DFT results

Calculations on an In atom (neighbours O at 2.08, 2.10, 2.11, 2.17, 2.24 and 2.31 Å; nearest metal Ga at 3.09 Å; 4.02 Å from the defect) at an O vacancy (charge +1; the missing O was bonded to 2 In and 1 Ga; nearest metals In at 2.1 Å, In at 2.2 Å, Ga at 3.0 Å, In at 3.2 Å and Ga at 3.5 Å) in amorphous InGaZnO4 (a-InGaZnO4) with LAK on r²SCAN geometries (remark: a learned potential made the glass; it may ionize in a larger cell; this form is never the stable one in HSE06) yield a net s spin on the atom (in its PAW sphere) of 0.003 electrons, a net p spin on the atom (in its PAW sphere) of 0.002 electrons and a net d spin on the atom (in its PAW sphere) of 0.001 electrons.